Computed values

compound  case  functional  remark  result
splitting of surface-bound HCOOH into surface-bound HCOO and H on the molybdenum (110) surface already carrying 2.3 cyclopentadienyl ligands per square nanometer  slab cell with a surface area of 1.75 nm²  harmonic transition-state theory on r²SCAN+rVV10//rev-vdW-DF2  the same calculation in rev-vdW-DF2 missed its lab check on clean surfaces' barriers  log10 of the forward rate constant in s⁻¹ (200 °C) 9.2; log10 of the forward rate constant in s⁻¹ (300 °C) 9.9; log10 of the forward rate constant in s⁻¹ (400 °C) 10.3; log10 of the backward rate constant in s⁻¹ (300 °C, per site at unit coverages) -3.1
step with initial state cyclo[C(CH2CH3)(O)CHCCHCHCH]* and final state CH3CH2C(O)CHCCHCHCH* on Ru (0001)  -  harmonic transition-state theory on r²SCAN+rVV10//rev-vdW-DF2  the same calculation in rev-vdW-DF2 missed its lab check on barriers  log10 of the forward rate constant in s⁻¹ (200 °C) 4.8; log10 of the forward rate constant in s⁻¹ (300 °C) 6.3; log10 of the forward rate constant in s⁻¹ (400 °C) 7.3; log10 of the backward rate constant in s⁻¹ (300 °C) -2.4
H transfer from adsorbed CH3OH to the Ni/Si-terminated NiSi(010) surface (unit cell with b < a < c) to give CH3O* and H*  -  harmonic transition-state theory on optB88-vdW//rev-vdW-DF2  the same calculation in rev-vdW-DF2 missed its lab check on barriers  log10 of the forward rate constant in s⁻¹ (200 °C) 12.7; log10 of the forward rate constant in s⁻¹ (300 °C) 12.7; log10 of the forward rate constant in s⁻¹ (400 °C) 12.7; log10 of the backward rate constant in s⁻¹ (300 °C, per site at unit coverages) 2.8; log10 of the reaction probability per collision from the gas (300 °C) 0.0
SiBrCl(ads) → SiCl(ads) + Br(ads) on Si-terminated C54-phase TiSi2(111)  -  harmonic transition-state theory on rev-vdW-DF2  this method missed its lab check on barriers; the saddle has no imaginary mode on a rigid slab; the saddle is mainly another motion than the bond's breaking  log10 of the forward rate constant in s⁻¹ (200 °C) 8.1; log10 of the forward rate constant in s⁻¹ (300 °C) 8.9; log10 of the forward rate constant in s⁻¹ (400 °C) 9.5; log10 of the backward rate constant in s⁻¹ (300 °C, per site at unit coverages) 8.9
cyclo[C(CCH2)CHCHCHCH]* → cyclo[C(CCH)CHCHCHCH]* + H* on Al/Ir-terminated IrAl(110)  -  harmonic transition-state theory on r²SCAN+rVV10//rev-vdW-DF2  the same calculation in rev-vdW-DF2 missed its lab check on barriers  log10 of the forward rate constant in s⁻¹ (200 °C) 6.9; log10 of the forward rate constant in s⁻¹ (300 °C) 7.9; log10 of the forward rate constant in s⁻¹ (400 °C) 8.7; log10 of the backward rate constant in s⁻¹ (300 °C, per site at unit coverages) 5.0; log10 of the reaction probability per collision from the gas (300 °C) 0.0
the reaction Mo((CH3)3CN)2(N(CH3)2)2* → Mo((CH3)3CN)(N(CH3)2)2* + (CH3)3CN* on Si-terminated tetragonal MoSi2(112)  -  harmonic transition-state theory on optB88-vdW//rev-vdW-DF2  the same calculation in rev-vdW-DF2 missed its lab check on barriers; only an estimate, as no saddle converged  log10 of the forward rate constant in s⁻¹ (200 °C) -6.2; log10 of the forward rate constant in s⁻¹ (300 °C) -2.9; log10 of the forward rate constant in s⁻¹ (400 °C) -0.6; log10 of the backward rate constant in s⁻¹ (300 °C, per site at unit coverages) -17.1; log10 of the reaction probability per collision from the gas (300 °C) 0.0
the reaction CH3O* → HCHO* + H* on Si-terminated MnP-type RhSi(011) (axes b < a < c)  -  harmonic transition-state theory on r²SCAN+rVV10//rev-vdW-DF2  the same calculation in rev-vdW-DF2 missed its lab check on barriers  log10 of the forward rate constant in s⁻¹ (200 °C) -0.2; log10 of the forward rate constant in s⁻¹ (300 °C) 1.9; log10 of the forward rate constant in s⁻¹ (400 °C) 3.3; log10 of the backward rate constant in s⁻¹ (300 °C, per site at unit coverages) 7.3
cleavage of adsorbed SiHOC(CF3)(CHC(CF3)(O)) into surface-bound hexafluoroacetylacetonate and SiH on the (111) face of iridium  hfac: hexafluoroacetylacetonate  harmonic transition-state theory on RPBE//rev-vdW-DF2  -  log10 of the forward rate constant in s⁻¹ (200 °C) 9.8; log10 of the forward rate constant in s⁻¹ (300 °C) 10.4; log10 of the forward rate constant in s⁻¹ (400 °C) 10.9; log10 of the backward rate constant in s⁻¹ (300 °C, per site at unit coverages) 11.3